Pm-3m SrTl(110) on P-4m2 InGaP2(100) [zincblende (110)] was studied in r²SCAN+rVV10 (remark: this method failed a lab check: work of separation), where its work of separation (WoS) equals 1.57 J m-2.

a C15 ScNi$_2$(111)/hexagonal Hf(0001) stack was studied in r²SCAN+rVV10, where its work of separation (WoS) equals 4.67 J m-2, its shortest film–substrate distance equals 2.42 angstrom and its work function of ScNi$_2$ minus that of Hf equals 0.140 eV.

Within r²SCAN+rVV10, a hexagonal V$_2$AlC(10$\bar{1}$0)/monoclinic AlWO$_4$(20$\bar{1}$) stack is found to have a shortest film–substrate distance of 1.85 angstrom and an interface dipole of -1.18 eV.

Hf$_2$TiN$_2$ [Immm] was studied in r2SCAN, where its mean atomic volume equals 13.0 Å³/atom.

Within r²SCAN+rVV10, a cubic NaBr(100)/tetragonal BaS$_3$(100) stack is found to have a work of separation (WoS) of 0.337 J m-2, a shortest film–substrate distance of 2.70 angstrom and an interface dipole of -0.444 eV.

Within HSE06+SOC, the Ge–SiGe (Ge fraction 0.125) heterointerface, (001) orientation, at the in-plane lattice constant of Si$_{0.03}$Ge$_{0.97}$ is found to have a conduction band discontinuity ΔE$_c$ (positive if higher in Si$_{0.875}$Ge$_{0.125}$) of -0.670 eV, a valence band discontinuity ΔE$_v$ (positive if higher in Ge) of 0.468 eV, a theoretical band gap E$_g$ of Ge of 0.715 eV and a theoretical band gap E$_g$ of Si$_{0.875}$Ge$_{0.125}$ of 0.513 eV.

Within HSE06+SOC, the GeSn (Sn fraction 0.09375)–Ge heterointerface, (001) orientation, at the in-plane lattice constant of Ge is found to have a conduction band discontinuity ΔE$_c$ (positive if higher in Ge) of 0.0599 eV, a valence band discontinuity ΔE$_v$ (positive if higher in Ge$_{0.90625}$Sn$_{0.09375}$) of 0.197 eV, a theoretical band gap E$_g$ of Ge$_{0.90625}$Sn$_{0.09375}$ of 0.459 eV and a theoretical band gap E$_g$ of Ge of 0.716 eV.

Within r²SCAN+rVV10, a cubic YZn(110)/SiC(110) [F$\bar{4}$3m] stack (remark: this method failed a lab check: work of separation) is found to have a work of separation (WoS) of 3.08 J m-2.

a fcc Al(111) contact to monoclinic Bi$_2$Se$_3$O$_{10}$(110) was studied in r²SCAN+rVV10 with HSE06 band edges (remark: this method failed a lab check: a barrier's change between two metals on one substrate), where its n-type SBH equals 1.42 eV and its p-type SBH equals 3.28 eV.

Pnnm FeAs2(101) on Pnnm FeSe2(101) was studied in r²SCAN+rVV10, where its work of separation (WoS) equals 2.34 J m-2, its shortest film–substrate distance equals 2.30 angstrom and its interface dipole equals 0.186 eV.

Within r²SCAN+rVV10, a trigonal Sm$_2$O$_2$Se(01$\bar{1}$1)/hexagonal Si$_3$N$_4$(10$\bar{1}$0) stack is found to have a work of separation (WoS) of 1.90 J m-2, a shortest film–substrate distance of 1.66 angstrom and an interface dipole of -1.51 eV.

Within r²SCAN+rVV10, a rhombohedral Bi(01$\bar{1}$2)/wolframite NiWO$_4$(010) stack (remark: this method failed a lab check: work of separation) is found to have a work of separation (WoS) of 0.569 J m-2.